{"compound": "SiCl4 adsorbed on Pt(111), with a quarter layer of O in fcc hollows (2×2)", "system": "coverage 0.94 per nm², intact", "method": "r²SCAN+rVV10", "remark": "partly dissociated, with a bond stretched by over 18%; at best metastable, as a reacted form is lower in r2SCAN+rVV10; a bond of the surface opens", "minimum Si-Pt distance between adsorbate Si and surface Pt [angstrom]": 2.51, "minimum Cl-Pt distance between adsorbate Cl and surface Pt [angstrom]": 2.37, "minimum Si-O distance between adsorbate Si and surface O [angstrom]": 1.73, "maximum adsorption-induced Si–Cl bond length change [angstrom]": 0.380}